| crystal | system | method | remark | difference in zero-point energy between the product and the separated reactants (product minus reactants) [eV] |
|---|---|---|---|---|
| H-passivated Si(001)-(2×1) with +3.0% biaxial in-plane strain | reaction SiH2(g) + H* → SiH3* (insertion in a surface bond) at a surface Si atom, cell cross-section 2.51 nm² parallel to the surface | r2SCAN+rVV10 | a structure isn't fully relaxed | 0.15 |